DFT results

the reaction Ru(dmbd)(CO)3(g) + 15/2 O2(g) → Ru(s) + 9 CO2(g) + 5 H2(g) (dmbd: 2,3-dimethylbutadiene) was studied in ωB97M-V with measured sublimation enthalpies (remark: this method missed its lab check), where its ΔH(298 K) of reaction equals -31.51 eV. Sb_Al in RuAl(100) (Al termination, depth 2.8 Å) was studied in RPBE on rescaled rev-vdW-DF2 geometries (remark: the same calculation in rev-vdW-DF2 missed its lab check on pure metals), where its ΔE for host + SbH$_{3}$(g) → host with Sb in place of one Al + 3/2 H$_{2}$(g) + Al(s) equals 0.30 eV and its ΔE$_{seg}$ (this site minus the equivalent site at 5.8 Å depth) equals 0.22 eV.